DFT results

| crystal | symmetry | system | theory | mean density of states in a window of roughly ±0.4 eV centred on EF [states/eV per atom] | max. atomic spin moment ms [μB] | ΔE vs. FM start [meV per Mn atom] |
|---|---|---|---|---|---|---|
| Ba2MnZn2As2O2 | I4/mmm | spins alternating (001) planes | PBEsol | 0.293 | 4.102 | -6.61 |